GGA-PBEsol predicts that Mn substituting for Zr in ScZr2Al (P4/mmm) (1 in 16) has a density of states N(E) averaged over approximately E_F ± 0.4 eV of 0.986 states/eV per atom, a DOS spin polarization near E_F of 0.78 % and a largest single-site spin moment (m_max) of 3.240 μB.
r²SCAN predicts that monoclinic CoRhAs2 (010) (P21/m, No. 11) (7.0 Å thin film) has a surface formation energy of 1.2 J/m^2.
HSE gives trigonal KLiHgF6 (11-20) (P312, No. 149) (5.4 Å thin film) an E_vac − E_VBM of 8.8 eV.
PET-OMat-S (machine-learned potential) gives trigonal PtNiAl3 (P3m1, No. 156) a softest optical mode frequency at q = 0 (negative if unstable) of 142.1 cm⁻¹.
DFT-LDA predicts that a neutral gallium vacancy in tetragonal CuGaAl (P4/nmm, No. 129) (24-atom cell, chemical potentials of the pure elements) (remark: doubtful: it includes the strain energy of another functional's geometry) has a formation energy E_f of 1.7 eV.
vdW-DF-cx gives the (100) surface of TiNiGeSi (Pmn21) (7.7 Å film) an E_vac − E_F of 4.2 eV.
HSE predicts that hexagonal NiNbP2 (10-10) (P63/mmc, No. 194) (11.6 Å thin film) has an E_vac − E_F of 5.1 eV.
rev-vdW-DF2 gives substitutional gallium on the germanium site (next to 2 Se and 1 Te) in monoclinic Ge4SSe2Te (Pm, No. 6) (dopant: Ga, 6.25%) a lattice constant a of 4.416 Å, a unit-cell parameter b of 3.899 Å, a length of lattice vector c of 11.21 Å, an average bond length at the dopant site (3 nearest neighbors) of 2.844 Å and a relative change in volume per atom of -0.549 %.